Simulation summary

According to rev-vdW-DF2, the acetylacetonate species RuO(acac) adsorbed on the (10-11) face of ruthenium (acac: acetylacetonate) (remark: this method missed its lab check) has a formation energy (against Ru(s), CH4(g), H2O(g) and H2(g)) of 3.55 eV.